First-principles data

SCAN run on IrRuO₄ (space group Pmn2₁, orthorhombic), +2.4% biaxial strain in (001), no Poisson relaxation finished: calculated band gap = 0.00 eV
PBEsol run on InGa2NSb2 (space group Cm) finished: calculated band gap = 0.00 eV
r²SCAN run on Bi₂Ba₂O₅ (space group Ima2, orthorhombic), -4.5% biaxial strain parallel to (001) finished: calculated band gap = 1.59 eV
PBEsol run on In6P3AsSb2 (space group P3m1), -1% uniaxial strain along [0001] finished: calculated band gap = 0.00 eV
BEEF-vdW run on Ni₃Co₃Ir (space group R3m, rhombohedral) finished: calculated band gap = 0.00 eV
HISS+SOC run on ZnCo₂W (space group P4/mmm, tetragonal), -0.8% biaxial strain parallel to (001) finished: calculated band gap = 0.00 eV
HSE06 run on Ir₃Fe₁₃ (space group P4/mmm, tetragonal) finished: calculated band gap = 0.00 eV
r²SCAN run on LiNbO3-type TiZnO₃ finished: calculated band gap = 3.23 eV; vs measured: TiZnO3 (R-3): band gap = 3.1 eV
LAK run on TaPtS₂Se₂ (space group C2/m, monoclinic) finished: calculated band gap = 0.00 eV
PBEsol+DMFT run on Mo₃Ti₄ (space group Cm, monoclinic), +1% biaxial strain parallel to (010) finished: calculated band gap = 0.00 eV
rVV10 run on CS₂ (space group P4₂/mnm, tetragonal), 2 GPa finished: calculated band gap = 2.05 eV
r²SCAN run on Sr3NiN3 (space group Cmcm) finished: calculated band gap = 0.00 eV
PBEsol run on Ca₂Ge (space group Fm3̄m, cubic) finished: calculated band gap = 0.51 eV
PBEsol run on HfRh5 (space group Cmmm) finished: calculated band gap = 0.00 eV
HSE06 run on Cu₂NbMg (space group Fm3̄m, cubic) finished: calculated band gap = 0.00 eV
r2SCANh run on BiF3 (space group P63/mmc) finished: calculated band gap = 6.67 eV